{"formula": "Ba₄NiFeMo₂O₁₂", "sg": "P4/mmm", "xc": "r2SCAN", "formation enthalpy [eV/atom]": -2.54}
{"formula": "Cd₂TeS", "sg": "P-4m2", "xc": "r²SCAN+rVV10", "formation enthalpy [eV/atom]": -0.61}
{"formula": "Li₄Be₃V₃O₁₂Cl", "sg": "P-43n", "xc": "r²SCANh", "formation enthalpy [eV/atom]": -2.64}
{"formula": "Ba₂PtAu₂", "sg": "Cmcm", "xc": "r2SCAN", "formation enthalpy [eV/atom]": -0.81}
{"formula": "KCa₆V₄O₁₇", "sg": "C2/m", "xc": "r²SCAN+U", "formation enthalpy [eV/atom]": -2.85}
{"formula": "Mo₂Pt", "sg": "P2₁/m", "xc": "r2SCAN", "formation enthalpy [eV/atom]": -0.15}
{"formula": "Cu₃ScO₆", "sg": "Cmmm", "xc": "r²SCAN+U+rVV10", "formation enthalpy [eV/atom]": -1.36}
{"formula": "Ni₃Pt", "sg": "P6₃/mmc", "xc": "r2SCAN", "formation enthalpy [eV/atom]": -0.06}
{"formula": "Ti₃SbN", "sg": "Pm-3m", "xc": "r2SCAN", "formation enthalpy [eV/atom]": -0.98}
{"formula": "NaNbO3", "sg": "Pcca", "xc": "r2SCAN", "formation enthalpy [eV/atom]": -2.66, "lab value": "NaNbO3 (Pbcm): formation enthalpy = -1315.9 kJ/mol (298 K)"}
{"formula": "CsLiSn₂", "sg": "P-1", "xc": "r²SCAN+rVV10", "formation enthalpy [eV/atom]": -0.35}
{"formula": "CoScCrO4", "sg": "Imma", "xc": "r2SCAN", "formation enthalpy [eV/atom]": -2.56}
{"formula": "ThPd₂", "sg": "I4/mmm", "xc": "r2SCAN", "formation enthalpy [eV/atom]": -0.91}
{"formula": "Pd₄InAl", "sg": "Pmc2₁", "xc": "r²SCAN+rVV10", "formation enthalpy [eV/atom]": -0.68}
{"formula": "AlV₂O₂(BO₃)", "sg": "Pbam", "xc": "r²SCAN+U", "formation enthalpy [eV/atom]": -2.67}
{"formula": "SrAl₂ThO₆", "sg": "I4/mmm", "xc": "r2SCAN", "formation enthalpy [eV/atom]": -3.55}